First-principles data

DFT-PBEsol predicts that vacancy-mediated Cu diffusion on the W sublattice in W (Im$\bar{3}$m, cubic) (path: the lowest for long-range travel) (remark: this method missed its lab check) has a ΔP$_{min}$, lowest principal value of the transition-state elastic dipole tensor less the orientational average of the ground-state one (P > 0 for expansion) of -5.0 eV, a second-largest eigenvalue of the migration dipole tensor P$_{sad}$ − ⟨P$_{gs}$⟩, ground state averaged over its orientations, positive sign for dilation of 2.4 eV and a largest principal value of the saddle-point elastic dipole tensor relative to the orientationally averaged ground-state dipole tensor (positive for lattice expansion) of 2.9 eV.
RPBE predicts that $\mathrm{He_{i}}$ migration in rock-salt ZrN (Fm$\bar{3}$m, cubic) (path: the lowest for long-range travel) (remark: not checked against measurements) has a ΔP$_{min}$, lowest principal value of the transition-state elastic dipole tensor less the orientational average of the ground-state one (P > 0 for expansion) of -6.1 eV, a second-largest eigenvalue of the migration dipole tensor P$_{sad}$ − ⟨P$_{gs}$⟩, ground state averaged over its orientations, positive sign for dilation of 8.3 eV and a largest principal value of the saddle-point elastic dipole tensor relative to the orientationally averaged ground-state dipole tensor (positive for lattice expansion) of 10.1 eV.